Simulation summary

Formula  Case  Functional  Remark  Result
interstitial F in loosely packed, low-density amorphous InGaZnO4 (5.53 g/cm³)  site occupied as fluoride at defect charge -1, F bound 1.94 Å from Ga and 2.17 Å from In, electron chemical potential at the CBM, ½F2 reference state  hybrid DFT (HSE06)  a learned potential made the glass; not checked against measurements; one site in one model  E^f (q = -1) -3.53 eV
interstitial F in a non-crystalline In-Ga-Zn mixed oxide (In:Ga:Zn = 2:1:2 by moles of metal)  site of a threefold-coordinated fluoride anion at charge -1, F bound to Zn at 2.07 Å and In at 2.12 and 2.48 Å, E_F at the bottom of the conduction band, with respect to ½F2  DFT (r2SCAN)  a learned potential made the glass; not checked against measurements; one site in one model  E^f (q = -1) -3.01 eV
Rh(CH2CHCH)/RhAl(110) with mixed Al/Rh termination  -  RPBE//rev-vdW-DF2  the same calculation in rev-vdW-DF2 missed its lab check  formation energy with Rh(s), CH4(g) and H2(g) as reference states 4.44 eV
amorphous gallium zinc oxide (Ga:Zn = 1:5 in atomic ratio) with interstitial chlorine  at a site hosting a chloride anion at q = -1, Cl coordinated to two Zn (2.29 Å, 2.41 Å), E_F = E_C, ½Cl2 reference  DFT (r2SCAN)  a learned potential made the glass; not checked against measurements; one site in one model  E^f (q = -1) -1.93 eV
SiH2I on the Ni/Si-terminated NiSi(010) surface (b < a < c setting)  -  r2SCAN+rVV10//rev-vdW-DF2  the same calculation in rev-vdW-DF2 missed its lab check  E_form (ref. SiH4(g), HI(g), H2(g)) -2.03 eV
Ir(211) with adsorbed CH3CH2CH2C  -  r2SCAN+rVV10//rev-vdW-DF2  the same calculation in rev-vdW-DF2 missed its lab check  E_form using CH4 gas and H2 gas as references 1.96 eV
Ru(CH2C(CH)CH2)(C6H6)* on Ru(0001)  -  rev-vdW-DF2  this method missed its lab check  formation energy with Ru(s), CH4(g) and H2(g) as reference states 8.54 eV
nitrogen-on-oxygen substitutional defect in amorphous indium-gallium-zinc oxide (In:Ga:Zn molar ratio of 3:1:2)  O site, pre-defect bonds to In of 2.08/2.09/2.12 Å, E_F = E_C, vs. ½N2 and ½O2  DFT (r2SCAN)  a learned potential made the glass; not checked against measurements, and a related check on crystals missed; one site in one model; in a larger cell the conduction band may take its electrons  E^f (q = -1) 4.52 eV